Compound; Theory; Remark; Result
P diffusion in bulk bcc Mo; DFT (PBEsol); the same calculation in r2SCAN missed its lab check; "energy of the substitutional P above the most stable state of P there 0.00 eV; energy of the pair of substitutional P and a vacancy on Mo sites above the most stable state of P there 2.69 eV; energy of the P interstitial or interstitialcy above the most stable state of P there 4.06 eV"
P transport along the (11-22)/[1-100] symmetric tilt grain boundary in hexagonal close-packed Ru; DFT (r2SCAN); this method missed its lab check; "energy of the substitutional P above the most stable state of P there 0.00 eV; energy of the pair of substitutional P and a vacancy on Ru sites above the most stable state of P there 1.58 eV; energy of the P interstitial or interstitialcy above the most stable state of P there 0.44 eV"